Simulation summary

formula & space group & case & method & remark & result \\
\hline
intermetallic Pt8Al & I4/mmm, No. 139 & (301) surface plane & the study of adsorption in BEEF-vdW (on RPBE's structures) & - & BEEF-vdW ensemble uncertainty in the H adsorption energy 0.08 eV; BEEF-vdW ensemble uncertainty in the S adsorption energy 0.24 eV; BEEF-vdW ensemble uncertainty in the adsorption energy difference between H and S 0.25 eV \\
N2S3O & Cc & (100) surface & r2SCAN+rVV10 & perhaps lowered by a distortion & surface energy γ 0.18 J/m² \\
intermetallic LaNiZn & P-62m, No. 189 & - & r2SCAN+rVV10 & - & calculated band gap E_g 0.00 eV \\
intermetallic NbMo2Ga2 & P4/mbm, No. 127 & - & r2SCAN+rVV10 & - & magnetic moment per atom 0.00 μB per atom \\